* HfWMo2Se8 in C2: vdW-DF-cx (remark: doubtful: it includes the strain energy of another functional's geometry) formation energy -0.7 eV/atom
* trigonal MnIr3Al2 in P-3m1: HISS calculated band gap 0.0 eV
* monoclinic ThSe2Cl2 in C2/m, -1.5% biaxial strain parallel to (001): rVV10 volume 29 Å³/atom
* monoclinic PtAu3 in C2/m: EAM (force field) lowest optical phonon at the zone centre (negative if imaginary) 51.41 cm⁻¹
* monoclinic Tl2Cu6SeS3 in Cm: PBEsol highest zone-centre vibration of the computed cell 335.1 cm⁻¹, energy of mixing from TlCu3Se2 and TlCu3S2 in the C2/m structure 3.486 meV/atom
* hexagonal Co3Zn in P-6m2: r2SCAN (remark: without LO-TO splitting) highest zone-center phonon 281 cm-1
* Sn2TeSe6 in C2/m: r2SCAN+rVV10 (remark: without LO-TO splitting) highest zone-center phonon 246 cm-1
* NaH3N3C3O3Cl in R3m, -0.75% biaxial strain in the (0001) plane: evGW@r2SCAN calculated smallest direct gap 9.591 eV
* RbLi2BiCl6 in R-3: PBEsol bulk modulus 15 GPa
* gamma′-trinickel aluminide in Pm-3m: vdW-DF2 calculated band gap 0.0 eV [expt.: band gap = 0 eV (Cu3Au type, a metal, no gap)]
* Rb2CaClI3 in Immm: MACE-MPA-0 (machine-learned potential) formation energy -1.8 eV/atom
* tetragonal DyRuSi3 in I4mm: PBEsol+SOC magnetic moment 0.9 μB/atom